First-principles data

## monoclinic Cd3TeO6 (P21/c, monoclinic)
PBEsol results
volume: 12.6 Å³/atom

## monoclinic lanthanum vanadium oxide (La2V2O9) (C2/m, monoclinic)
r2SCAN+rVV10 results
remark: doubtful: it includes the strain energy of another functional's geometry
formation energy: -2.77 eV/atom

## trigonal cadmium zinc sulfide (CdZn5S6) (P3m1, trigonal), +1.5% isotropic strain within the (0001) plane
PBEsol results
strain normal to the (0001) plane: -0.962 %

## tetragonal AgPO2 (P4mm, tetragonal)
LDA results
density of states within about 0.2 eV of the Fermi level: 0.129 states/eV per atom

## ZnSiN2 (P-6m2)
rev-vdW-DF2 results
density: 4.180 g/cm³
mean distance to the nearest neighbour: 1.835 Å
lattice constant a: 3.178 Å
lattice constant c: 5.518 Å
mean distance from the Si site to its 3 nearest neighbours: 1.835 Å

## trigonal SnZnSSe (P3m1, trigonal)
LDA results
formation energy: -0.44 eV/atom

## hexagonal hafnium nitride (HfN) (P63/mmc, hexagonal), uniaxial strain ∥ [0001]: -0.8%
PET-MAD-S 1.6 (machine-learned potential) results
lowest optical phonon at the zone centre (negative if imaginary): 134.1 cm⁻¹

## Cs2PbSnCl6 (P4/m)
PBEsol results
hole mass (harmonic mean over directions): 0.169 m_e

## B2 RuAl (Pm-3m, cubic)
SevenNet-l3i5 (machine-learned potential) results
longitudinal speed of sound in a polycrystal: 6.129 km/s
transverse speed of sound in a polycrystal: 2.871 km/s
elastic Debye temperature: 403.4 K

## trigonal GeTiO4 (P312, trigonal), under biaxial strain of +1% in the (0001) plane, other dimensions fixed
PBEsol results
mean electron effective mass: 1.91 m_e

## orthorhombic zirconium vanadium nitride (ZrV2N3) (Immm, orthorhombic)
PBEsol results
formation energy: -1.37 eV/atom

## CoS2 (Pa-3)
PBEsol results
remark: doubtful
formation energy: -0.52 eV/atom
experiment: formation enthalpy = -152.1 kJ/mol (cubic, 298 K)

## rhombohedral LiAsF6 (R-3, rhombohedral), +1.6% isotropic strain within the (0001) plane
r2SCAN results
remark: doubtful: two programs disagree under PBEsol
volume: 11.5 Å³/atom

## orthorhombic Si2GeO6 (C222, orthorhombic), uniaxial strain ∥ [100]: +0.8%
HSE06@PBE results
calculated band gap: 6.57 eV

## rhombohedral In4GaAsSb4 (R-3m, rhombohedral)
LDA results
volume: 25.1 Å³/atom

## Ga2PAs (Cm), +1.6% uniaxial strain along [001], other dimensions held
PBEsol results
hole mass (harmonic mean over directions): 0.156 m_e
energy relative to the unstrained cell: 2.029 meV/atom
uniaxial stress, positive in tension: 2.077 GPa